crystal & case & theory & remark & result \\
\hline
V_O+NH near the interface of amorphous SiO2 on amorphous InGaZnO4 & d_int = 6.4 Å (in a-InGaZnO4, from interface #1) & r2SCAN meta-GGA & one site in one model; the glass itself may hold the carrier; the passivant doesn't stay bonded at the defect; includes a wider rearrangement of the stack; an unsure charge correction; the same calculation in HSE06 missed its lab check & E(+4/+3) − E_V, with E_V of amorphous InGaZnO4 0.13 eV; E(+3/0) − E_V, with E_V of amorphous InGaZnO4 0.93 eV \\
interstitial-type O defect near the boundary of non-crystalline Al2O3 on non-crystalline InGaZnO4 & 0.8 Å into the amorphous InGaZnO4 from interface 1, bonded to 1 O at charge +2, bonded to 1 Al + 1 Ga + 1 Zn at charge -2 & TASK & one site in one model; a metastable level in HSE06; the glass itself may hold the carrier; includes a wider rearrangement of the stack; the defect moves or rebonds away from this site; not converged with the cell's size; the same calculation in HSE06 missed its lab check & E(0/-1) − E_V, with E_V of amorphous InGaZnO4 0.17 eV; E(-1/-2) − E_V, with E_V of amorphous InGaZnO4 0.08 eV \\